{"compound": "Mn₃CoFe₂", "space_group": "P2/m, No. 10", "method": "DFT (PBEsol)", "shortest Co nearest-neighbour distance [Å]": 2.423, "longest Co bond length in the first coordination shell [Å]": 2.446}
{"compound": "AgNiCoSb₄", "space_group": "C2/m, No. 12", "method": "r2SCAN meta-GGA", "shortest Co nearest-neighbour distance [Å]": 2.572, "longest Co bond length in the first coordination shell [Å]": 2.834}
{"compound": "Ag₂CoLa₄", "space_group": "C2/m, No. 12", "method": "DFT (PBEsol)", "shortest Co nearest-neighbour distance [Å]": 2.551, "longest Co bond length in the first coordination shell [Å]": 2.551}
{"compound": "RuCoP₂", "space_group": "P2₁/m, No. 11", "method": "r2SCAN meta-GGA", "shortest Co nearest-neighbour distance [Å]": 2.225, "longest Co bond length in the first coordination shell [Å]": 2.907}
{"compound": "AlCu₄Co₂", "space_group": "C2/m, No. 12", "method": "DFT (PBEsol)", "shortest Co nearest-neighbour distance [Å]": 2.384, "longest Co bond length in the first coordination shell [Å]": 2.655}
{"compound": "IrCoTi₈", "space_group": "P2₁/m, No. 11", "method": "r2SCAN meta-GGA", "shortest Co nearest-neighbour distance [Å]": 2.550, "longest Co bond length in the first coordination shell [Å]": 2.608}
{"compound": "Co₃PdSiGe₃", "space_group": "Cm, No. 8", "method": "r2SCAN meta-GGA", "shortest Co nearest-neighbour distance [Å]": 2.219, "longest Co bond length in the first coordination shell [Å]": 2.795}